Calculated properties

According to DFT-r2SCAN, LaNi4Rh in Cmmm has a nearest-neighbour Ni–Ni distance of 2.42 Å, a nearest-neighbour Ni–Rh distance of 2.57 Å and a nearest-neighbour La–Ni distance of 2.88 Å. According to DFT-r2SCAN, In3Ga9Sn2 in Immm has a nearest-neighbour Ga–Ga distance of 2.53 Å, a nearest-neighbour Ga–Sn distance of 2.90 Å and a nearest-neighbour In–Ga distance of 3.14 Å. At the DFT-r2SCAN level, Tl2B4O7 in P-1 shows a nearest-neighbour B–O distance of 1.36 Å and a nearest-neighbour Tl–O distance of 2.47 Å. At the DFT-r2SCAN level, DyNiC2 in Amm2 shows a nearest-neighbour C–C distance of 1.37 Å, a nearest-neighbour Ni–C distance of 1.93 Å and a nearest-neighbour Dy–C distance of 2.63 Å. According to DFT-r2SCAN, Al11S16 in P-4m2 has a nearest-neighbour Al–S distance of 2.25 Å. At the r2SCAN+rVV10 level, Sr3Po2Se in P-3m1 shows a nearest-neighbour Sr–Se distance of 3.20 Å and a nearest-neighbour Sr–Po distance of 3.37 Å. According to DFT-r2SCAN, La3LuBeS7 in P63 has a nearest-neighbour Be–S distance of 2.14 Å, a nearest-neighbour Lu–S distance of 2.63 Å and a nearest-neighbour La–S distance of 2.78 Å. At the r2SCAN+rVV10 level, BF3 in P21/c shows a nearest-neighbour B–F distance of 1.31 Å.